Computed values

When a neutral Se-on-Pb antisite in Cs2SrPb2Se4 (C2/m) (27-atom cell, from the pure elements) is calculated with DFT (PBEsol), the energy of formation is 1.16 eV.
We ran SevenNet-l3i5 (machine-learned potential) on neutral In on the Pt site (InPt) in SrMg₂PtIn (I4mm) (25-atom supercell, referenced to the pure elements) and found that its energy of formation is 1.58 eV.
We ran DFT (r2SCAN) on a neutral Ca vacancy defect (VCa) in Cs₂CaSe₂ (C2/c) (30-atom supercell, referenced to the pure elements) (remark: doubtful: it includes the strain energy of another functional's geometry) and found that its energy of formation is 6.07 eV.
When a neutral Ti vacancy defect (VTi) (next to 3 C) in Ti₃CAsN (P3̄m1) (48-atom supercell, referenced to the pure elements) is calculated with hybrid DFT (HSE06) (remark: doubtful: it includes the strain energy of another functional's geometry), the energy of formation is 5.39 eV.
We ran DFT (PBEsol) on neutral Br on the Cl site (BrCl) in Cs₄HClBr₂ (P2/m) (32-atom supercell, referenced to the pure elements) and found that its energy of formation is 0.30 eV.
We ran hybrid DFT (HSE06) on neutral Pd on the Ga site (PdGa) in Mg₃Y₃PdGa₂ (P31m) (27-atom supercell, referenced to the pure elements) (remark: doubtful: it includes the strain energy of another functional's geometry) and found that its energy of formation is -0.21 eV.
We ran hybrid DFT (HSE06) on a neutral native Ir interstitial (Irᵢ) in BaCaIr₂N₂ (P4̄m2) (24-atom supercell, referenced to the pure elements) (remark: doubtful: it includes the strain energy of another functional's geometry) and found that its energy of formation is 3.45 eV.
We ran PET-OMat-S+D3(BJ) (machine-learned potential) on a neutral C vacancy defect (VC) (5-fold site) in RbC (Pnma) (32-site supercell, μ_Rb at the Rb-rich limit) and found that its energy of formation is 3.95 eV.
When a neutral S-on-P antisite in a sheet of AlPSiS (48-atom cell, from the pure elements) is calculated with vdW-DF-cx (remark: doubtful: it includes the strain energy of another functional's geometry), the energy of formation is 0.33 eV.
We ran DFT (PBEsol) on a neutral Al vacancy (site 2 of 2) in Ti8Al4C3N (P2/m) (32-atom cell, from the pure elements) and found that its energy of formation is 3.15 eV.
When a neutral Na-on-Pd antisite in a sheet of Na2PdCl6 (36-atom cell, from the pure elements) is calculated with optB86b-vdW (remark: doubtful: it includes the strain energy of another functional's geometry), the energy of formation is 2.25 eV.
We ran r2SCAN+rVV10 on a neutral Ag vacancy defect (VAg) (next to 6 Ag and 6 Al) in Ag₃Al₅ (P2/m) (32-site supercell, μ_Ag at the Ag-rich limit) and found that its energy of formation is 0.72 eV.
We ran hybrid DFT (HSE06) on neutral Mg on the Zn site (MgZn) (14-fold site) in MgCu₃Zn₉ (P1̄) (26-atom supercell, referenced to the pure elements) (remark: doubtful: it includes the strain energy of another functional's geometry) and found that its energy of formation is 0.06 eV.
We ran PET-OMAD-S (machine-learned potential) on a neutral In-on-Sb antisite (next to 1 Al and 3 In) in In3Al2AsSb4 (C2) (30-atom cell, from the pure elements) and found that its energy of formation is 1.62 eV.
When neutral Si on the C site (SiC) in Zr₄SiC₂ (P2₁/m) (28-atom supercell, referenced to the pure elements) is calculated with DFT (PBEsol), the energy of formation is 1.77 eV.
We ran SevenNet-0 (machine-learned potential) on a neutral Ru-on-Co antisite in ZrRuCo2B (P4/mmm) (30-atom cell, from the pure elements) and found that its energy of formation is -0.25 eV.
We ran PET-OMat-S (machine-learned potential) on a neutral Pt vacancy defect (VPt) (next to 2 S and 4 Se) in a sheet of Pt₂SSe₃ (24-atom supercell, referenced to the pure elements) and found that its energy of formation is 3.46 eV.
When a neutral Si-on-Ga antisite in BaCaGa2Si2 (P63/mmc) (36-atom cell, from the pure elements) is calculated with PET-OMat-S (machine-learned potential), the energy of formation is 0.37 eV.
When neutral Si on the Ge site (SiGe) in Ti₂SiGe (Pmmm) (32-atom supercell, referenced to the pure elements) is calculated with DFT (r2SCAN), the energy of formation is -0.14 eV.
When a neutral Sr vacancy (site 1 of 2) in Sr3ScTi2O9 (P-3m1) (30-atom cell, from the pure elements) is calculated with hybrid DFT (HSE06) (remark: doubtful: it includes the strain energy of another functional's geometry), the energy of formation is 10.78 eV.
When a neutral Sb vacancy defect (VSb) in AuBi₂Sb (R3̄m) (28-atom supercell, referenced to the pure elements) is calculated with MACE-MPA-0 (machine-learned potential), the energy of formation is 0.34 eV.
We ran SevenNet-l3i5 (machine-learned potential) on a neutral As vacancy defect (VAs) (site 1 of 2) in TaNb₃As₂P₂ (C2) (32-atom supercell, referenced to the pure elements) and found that its energy of formation is 3.13 eV.
When a neutral Mg-on-Ni antisite in MgNi2In (P4/mmm) (32-atom cell, from the pure elements) is calculated with DFT (r2SCAN), the energy of formation is 0.63 eV.
When a neutral Al vacancy defect (VAl) (site 4 of 8) in Al₈PAs₅Sb₂ (Cm) (32-atom supercell, referenced to the pure elements) is calculated with DFT (r2SCAN) (remark: doubtful), the energy of formation is 3.54 eV.